Calculations on the reaction CBr4(g) → CBr3* + Br* (dissociative adsorption; CBr3 goes to the Ga atom and Br to the N atom) at two bonded surface atoms (bare Ga and bare N) on clean (10-10)-oriented GaN surface (1.32 nm² supercell) with ωB97M-V//r2SCAN+rVV10 (remark: not checked against measurements) yield a ΔE_ads before reaction (negative if bound) of -0.99 eV and a reaction energy relative to the separated reactants of -1.72 eV.
With BEEF-vdW on rev-vdW-DF2 geometries, we obtain for an ordered monolayer of the thiol C18H38S (R-SH → RS* + ½ H2, R = octadecyl) on clean TiC(100) surface (packing density 5.36 molecules/nm², 1 per supercell) (remark: not checked against measurements) an energy change per molecule on reaction of the gas with the uncoated surface (negative if energy is released) of -1.31 eV and a Φ_bare of 4.64 eV.
Calculations on Ti on Ga's site next to a vacancy of Ga in β-Ga2O3 (space group C2/m) (charge +1, spin 1/2, on the Ga site with 4 O at a mean 1.84 Å and the Ga site with 4 O at a mean 1.84 Å, about C2 symmetry, nucleus: O with 4 Ga at 1.88 to 2.09 Å, 2.79 Å from the atom with the most spin, mean of 2 alike) with DD-PBE0 on HSE06 geometries (remark: the ground state is unsure; may be spin-contaminated) yield an isotropic ¹⁷O hyperfine constant A_iso of -3.03 MHz, a ¹⁷O anisotropic HFCC A_aniso (A∥ = A_iso + 2A_aniso) of -3.70 MHz, a ¹⁷O quadrupolar coupling constant C_Q of -2.32 MHz and an integrated spin magnetization in the atom's Voronoi volume of 0.018 electrons.
With rev-vdW-DF2, we obtain for the reaction Ru(CH2CHCH2)2(cod)* → Ru(CH2CHCH2)(CH2CCH2)(cod)* + H* on Ru(0001) precovered with 10.1 H per nm² (1.59 nm² cell, cod: 1,5-cyclooctadiene) (remark: this method missed its lab check on clean surfaces' barriers; the search may have missed a lower arrangement of the layer; it binds differently on the clean surface) a ΔΔE_TS (covered − clean, each vs. gas phase) of 0.71 eV.
Calculations on the reaction H2O* → OH* + H* on Mo(110) precovered with 12.5 CO per nm² (1.12 nm² cell) with rev-vdW-DF2 (remark: this method missed its lab check on clean surfaces' barriers) yield an activation energy from the adsorbed reactant of 0.67 eV, a reverse activation barrier from the separately adsorbed products of 1.66 eV and a ΔΔE_TS (covered − clean, each vs. gas phase) of 0.48 eV.
Calculations on adsorbed atomic F on the (110) surface of RuAl (space group Pm-3m) (unreconstructed, with the step along [1-11], on the vicinal (5 4 -1) surface with terraces 10.9 Å wide, one F per 10.3 Å of step, with F in the terrace's middle, bonded to 2 Al of the terrace and 1 Ru of the terrace) with DFT-PBEsol yield a Δz above the unrelaxed top layer of the terrace of 1.36 angstrom and a shortest fluorine-aluminum distance of 1.98 angstrom.
Calculations on the gas-phase reaction TiCl3(OSiMe3) → TiCl3 + OSiMe3 with a collision-limit estimate on PBE0-D3(BJ) (remark: not checked against measurements) yield an upper bound on log10(k∞/s⁻¹) at 200 °C of -30.7, an upper bound on log10(k∞/s⁻¹) at 300 °C of -21.9 and an upper bound on log10(k∞/s⁻¹) at 400 °C of -15.8.
Calculations on an O atom (neighbours Ga at 1.86 Å (which has 4 O), Ga at 1.88 Å (4 O), In at 2.07 Å (5 O)) in amorphous multicomponent oxide with In, Ga and Zn cations in a mole ratio of 3:2:1 (non-defective cell, melt-quench realization 2, spectrum broadened by 1 eV, photon energies calibrated using the experimental ZnO peak) with LAK with a full core hole on r2SCAN geometries (remark: such values missed their lab check; a learned potential made the glass) yield an E_onset (O K-edge, σ = 0.25 Mb) of 532.74 eV, a center of mass of the O K-edge XAS spectrum between 528 and 548 eV of 538.58 eV, an oxygen K-edge absorption peak energy (1st of 2 peaks) of 534.6 eV and an O K-edge absorption peak energy (2nd of 2 peaks) of 539.2 eV.
With DFT-r2SCAN, we obtain for Fe on Mg's site in MgO (space group Fm-3m) (net spin 4 μB at charge +2 and 5 μB at charge +1) (remark: this method missed its lab check) a double donor level (2+/+) above E_v of 0.07 eV and a double donor level (2+/+) below E_c of 5.62 eV. When MgO (Fm-3m) is measured, the defect level below the conduction band is 3.31 eV (for Fe, donor, Fe2+/Fe3+ on Mg site, thermal ionisation, bulk).
With binary-encounter-Bethe (BEB) theory on G0W0 levels//ωB97X-D3(BJ), we obtain for gaseous PH(NMe2) (name: (dimethylamido)hydridophosphorus) (remark: this method missed its lab check) a maximum total electron ionization cross section σ_max of 12.8 Å².
Calculations on Nb on Hf's site in monoclinic HfO2 (space group P21/c) (in its lowest form at each charge) with DFT-HSE06 (remark: the supercell may bias an open shell's anisotropy; not checked against measurements) yield an algebraically smallest eigenvalue of P_ij, the elastic dipole tensor, in the 0 charge state (positive if the crystal expands) of -4.3 eV, a middle principal value of the elastic dipole tensor P_ij at q = 0 (positive = expands the crystal) of -1.9 eV and a largest principal value of the elastic dipole tensor in charge state 0 (positive for lattice expansion) of -0.7 eV.
Calculations on an O atom (bonded to 2 Ga and 1 Zn; 3.46 Å from the defect) at an O vacancy holding two H (charge +2; as one H on metal and a hydroxyl; the missing O was bonded to 3 Ga; nearest metals Ga at 1.9 Å, Ga at 2.0 Å, Ga at 2.1 Å, Zn at 3.0 Å and Ga at 3.1 Å) in amorphous Ga-Zn oxide (Ga:Zn = 5:1) with DFT-r2SCAN (remark: not checked against measurements; a learned potential made the glass; without the cell's charged background, about 0.2 eV higher per unit of positive charge; with the core hole its sign may differ) yield an initial-state oxygen 1s core-electron binding energy minus its mean value in the film without defects of 0.10 eV and an O 1s binding energy shift without final-state effects, relative to the same atom in the absence of the defect of -0.08 eV.